At the r²SCAN+rVV10 level, a parallel-plate capacitor of wurtzite-type Al$_{0.67}$Sc$_{0.33}$N(0001) with both Al(111) plates grounded (8 cation planes thick, ordered alloy with zigzag chains of the rarer cation, fcc Al strained to fit the film, abrupt single-domain model, with 1 N added for each outermost cation at its top interface, polarized toward the top interface) (remark: not checked against measurements) shows a bulk ⟨Δz⟩ (mean out-of-plane polar cation–anion offset) of 0.50 Å. According to r²SCAN+rVV10, a (001)-oriented ferroelectric PbTiO$_3$ film (P4mm) sandwiched between short-circuited rhodium-terminated RhAl(001) electrodes (16 cation planes thick, ending in TiO2 below and PbO above, CsCl-type RhAl strained to fit the film, abrupt single-domain model, polarized away from the top interface) (remark: not checked against measurements) has a bulk ⟨Δz⟩ (mean out-of-plane polar cation–anion offset) of 0.41 Å. At the r²SCAN+rVV10 level, a ferroelectric o-phase (Pca21) Hf$_{0.5}$Zr$_{0.5}$O$_2$ (001) layer between two grounded W (110) contacts (8 cation planes thick, ordered alloy, bcc W strained to fit the film, single domain, polarization counted from cubic fluorite, with Si in place of all the outermost cations at its top interface, polarized away from the top interface) (remark: not checked against measurements) shows a bulk ⟨Δz⟩ (mean out-of-plane polar cation–anion offset) of 0.29 Å. At the r²SCAN+rVV10 level, a parallel-plate capacitor of wurtzite-type Al$_{0.67}$Sc$_{0.33}$N(0001) with both Mo(110) plates grounded (8 cation planes thick, ordered alloy with zigzag chains of the rarer cation, bcc Mo strained to fit the film, abrupt single-domain model, with 2/3 N added for each outermost cation at its top interface, polarized away from the top interface) (remark: not checked against measurements) shows a bulk ⟨Δz⟩ (mean out-of-plane polar cation–anion offset) of 0.50 Å. At the r²SCAN+rVV10 level, a shorted ferroelectric capacitor of (001)-oriented HfO$_2$ (space group Pca2_1) with NiO$_2$-terminated LaNiO$_3$(001) electrodes (8 cation planes thick, cubic perovskite LaNiO3 strained to fit the film, abrupt single-domain model, polarization counted from cubic fluorite) (remark: not checked against measurements) shows a bulk ⟨Δz⟩ (mean out-of-plane polar cation–anion offset) of 0.29 Å.